DFT results

Within r2SCAN, PtPdGe₂ (space group P-3m1) is found to have a mean Bader atomic volume of palladium of 17.5 Å3, a mean Bader atomic volume of platinum of 20.1 Å3 and a mean Bader atomic volume of germanium of 15.3 Å3.
full-Heusler SnFeRh₂ (space group Fm-3m) was studied in r2SCAN, where its unscreened plasma energy of the conduction electrons equals 1.44 eV, its energy of the lowest plasmon mode equals 14.08 eV, its percentage of solar radiation absorbed by an opaque slab equals 46 %, its VLT (10 nm film) equals 20 % and its absorptive part ε_2 of the interband dielectric function averaged from 800 to 2500 nm equals 29.